DFT results

Compound	Symmetry	Theory	Bulk modulus B [GPa]
CuMnVO₄	Cmcm, #63	r2SCAN+U+rVV10	127
Cu₂NiTeO₆	I2₁2₁2₁, #24	r2SCAN+U	167